First-principles data

compound; symmetry; case; theory; remark; result; lab value
AuGa2; -; slab cut parallel to the (111) plane, around 7 angstroms thick, outermost gallium swapped out for germanium; PBEsol+SOC; -; calculated bandgap energy 0.00 eV; -
MoSiC2; P6_3mc; neutral native C interstitial, 32 atoms/cell; r2SCAN meta-GGA; -; DOS within ~0.4 eV of EF 0.430 states/eV per atom; -
Al3PAsSb; P3m1; Se substituting for P, 1 in 4; HSE06 hybrid DFT; doubtful; "calculated maximum gap around the Fermi energy 0.800 eV; total spin moment per cell 0.000 μB; maximum local spin moment 0.000 μB"; -
Ba2CaF6; P-3m1; -; DFT (PBEsol); doubtful; directionally averaged hole effective mass (harmonic mean) 5.190 m0; -
Li2HfMoO6; R3; Nb-on-Mo substitution, 1 in every 4 substituted; PET-OMAD-S (machine-learned potential); -; substitution energy -1.22 eV; -
(100)-oriented NbTi surface; Cmmm; 9.7 Å thick layer; DFT (PBEsol); -; surface energy per unit area 2.16 J m⁻²; -
ferroelectric orthorhombic zirconia; -; neutral O vacancy (3-fold site), supercell of 24 atoms, under oxygen-rich conditions; r2SCAN+rVV10; doubtful: it includes the strain energy of another functional's geometry; E_f 6.69 eV; -
ordered Zn0.8Cd0.2S0.8Se0.2; Cm; -; PET-MAD-S 1.6 (machine-learned potential); -; "modulus of rigidity (Hill average) 28.42 GPa; VRH Young's modulus 74.90 GPa; highest Γ-point phonon frequency of the simulation cell 326.3 1/cm; energy relative to the composition-weighted average of Cd5S4Se and Zn5S4Se in their Imm2 forms 7.895 meV atom⁻¹; isotropic Poisson ratio (VRH) 0.318; longitudinal sound velocity vl (polycrystalline) 4.841 km s⁻¹"; -
(11-20)-oriented yttrium scandate surface; P3m1; 7.1 Å thick layer; MS2; -; E_vac − E_VBM 4.57 eV; -
(11-20)-oriented TlAlPAs surface; P3m1; 6.2 Å thick layer; DFT (PBEsol); -; EA 4.76 eV; -
(110)-oriented rocksalt tantalum carbide surface; -; 9.5 Å thick layer; DFT (PBEsol); doubtful: it includes the strain energy of another functional's geometry; surface energy per unit area 3.56 J m⁻²; TaC (phase not stated): mean surface energy = 1.29 J/m² (1373 K)
GaAlP2; P-4m2; neutral P interstitial, 32-atom cell, from the pure elements; PET-OMat-S (machine-learned potential); -; E_f 3.08 eV; -